Task: estimate the MACE-MPA-0 (machine-learned potential) result for TlSbTeO6 in No. 149 (biaxially strained by +1% in the (0001) plane).
Answer: energy difference ΔE with respect to the unstrained lattice 2.365 meV per atom and mean in-plane normal stress in the tension-positive convention 2.170 GPa

Task: estimate the DFT-r2SCAN result for HfZn2Sb in No. 119.
Answer: volume per atom 18.2 Å³/atom

Task: estimate the DFT-r2SCAN result for AgCo2Al3 in P4/mmm.
Answer: unit-cell parameter a 2.809 angstrom, c-axis lattice parameter 9.819 angstrom, ρ 6.573 g/cc and average nearest-neighbor distance ⟨d_NN⟩ 2.499 angstrom

Task: estimate the WC result for Li3Ag3Sb2O8 in No. 146 (remark: doubtful: it includes the strain energy of another functional's geometry).
Answer: formation enthalpy -1.09 eV atom⁻¹

Q: What does DFT-PBEsol give for TiN in F-43m?
A: The polycrystalline longitudinal elastic wave velocity v_l is 8.688 km/s, the transverse wave speed c_T in a polycrystalline solid is 4.409 km/s and the Θ_D (elastic) is 646.3 K.
Measurements on TiN (B1, Fm-3m) find a Debye temperature of 636 K (calorimetric, computed per mole of metal atoms only, low-temperature specific heat). Measurements on TiN (Fm-3m) find a longitudinal speed of sound of 9.4 km/s (Brillouin scattering) and a transverse speed of sound of 5.72 km/s (Brillouin scattering).

Task: estimate the r2SCAN+rVV10 result for SrLa2TiO6 in R-3.
Answer: volume per atom 14.5 Å³/atom

Q: What does DFT-r2SCAN give for SrScPO in Pmc21?
A: The average electron effective mass is 1.00 m₀.

Task: estimate the DFT (LDA) result for KNaLiVS4 in No. 82.
Answer: computed minimum vertical band gap 1.208 eV

Task: estimate the DFT-HSE06 result for Li2Ba2ZrSe3S2 in C2/m.
Answer: computed E_g 1.47 eV

Q: What does DFT-PBEsol give for ordered Ba0.5Sr0.5C2 in No. 2?
A: The volume per atom is 20.6 Å³/atom.

Q: What does PBEsol+SOC give for ZrNb2W3 in No. 123?
A: The electronic density of states near the Fermi level (within about 0.2 eV) is 1.010 states/eV per atom.

Q: What does DFT-PBEsol give for Ge2Sn2SSe3 in No. 25?
A: The formation enthalpy is -0.34 eV atom⁻¹.